F_O in amorphous In-Ga oxide (In:Ga = 1:5) (at an O site with original Ga–O bond lengths of 1.83, 1.95 and 1.95 Å) was studied in HSE06 (relaxed in HSE06) (remark: a learned potential made the glass; not checked against measurements; one site in one model), where its Fermi level, counted upwards from the conduction band minimum, at which the ion takes two electrons and parts into a neutral O vacancy and a distant ion (charge +1) equals 0.74 eV.
Within HSE06 on r²SCAN geometries, a Ga atom (with a share of the trapped electrons; neighbours O at 1.91, 1.98 and 2.02 Å; nearest metal Ga at 2.65 Å; 1.55 Å from the defect) at an O vacancy holding one H (charge -1; as H on metal; the missing O was bonded to 2 Ga and 1 Zn; nearest metals Ga at 1.5 Å, Ga at 1.5 Å, Zn at 2.1 Å, Zn at 3.5 Å and Zn at 3.6 Å) in a-In–Ga–Zn–O with cation ratio In:Ga:Zn = 1:4:1 (remark: such values missed their lab check; a learned potential made the glass; metals trap two of the electrons, and in HSE06 such forms are almost never as stable as charge +1) is found to have a NQCC C_Q for Ga-71 of -29.2 MHz and a ηQ of 0.21.